Calculated properties

formula & space group & case & functional & result \\
\hline
trigonal Pb$_3$Si$_5$C$_4$ & P3m1 & - & DFT-r2SCAN & density of states within about 0.4 eV of the Fermi level 0.183 states/eV per atom \\
Ru2IrNiSi8 & P2/m & -1% biaxial strain in the (001) plane & DFT-r2SCAN & density of states within about 0.4 eV of the Fermi level 0.386 states/eV per atom; energy relative to the unstrained cell 1.179 meV/atom; mean in-plane stress, positive in tension -1.065 GPa \\
trigonal W$_4$V$_3$N$_7$ & P3m1 & +1.6% strain applied along the [0001] axis & revTPSS & density of states within about 0.4 eV of the Fermi level 0.436 states/eV per atom \\
TaSiC2 & P63mc & - & DFT-PBE & density of states within about 0.4 eV of the Fermi level 0.275 states/eV per atom \\
Co7Ge2Si2 & P3m1 & - & DFT (LDA) & density of states within about 0.4 eV of the Fermi level 1.073 states/eV per atom; spin polarisation near the Fermi level -11.74 %; largest spin moment on one atom 0.487 μB \\
trigonal ZrAl$_4$C$_4$ & P-3m1 & +2% strain applied along the [1-100] axis & r2SCAN+SOC & density of states within about 0.4 eV of the Fermi level 0.103 states/eV per atom \\
monoclinic VTi$_3$Hf$_2$N$_6$ & Cm & +1% strain applied along the [001] axis & DFT-PBE & density of states within about 0.4 eV of the Fermi level 0.402 states/eV per atom \\
LuLa4Sc3Si4 & C2/m & +1% uniaxial strain along [001] & DFT-PBE & density of states within about 0.4 eV of the Fermi level 1.062 states/eV per atom \\
rhombohedral SnGePb$_{12}$ & R3m & - & DFT-PBEsol & density of states within about 0.4 eV of the Fermi level 0.299 states/eV per atom \\
monoclinic NiPtRu$_6$Si$_4$ & Pm & - & DFT-PBE & density of states within about 0.4 eV of the Fermi level 0.800 states/eV per atom \\
Ta3SbSe10 & P4mm & - & DFT-PBE & density of states within about 0.4 eV of the Fermi level 0.408 states/eV per atom \\
trigonal Si$_2$CGe & P3m1 & +1.5% strain applied along the [1-100] axis & DFT-PBEsol & density of states within about 0.4 eV of the Fermi level 0.224 states/eV per atom; energy relative to the unstrained cell 1.182 meV/atom; uniaxial stress, positive in tension 1.721 GPa \\